First-principles data

At the DFT-r2SCAN level, CaHg₄S₃Te₂ (space group R3m) shows a calculated band gap of 0.00 eV.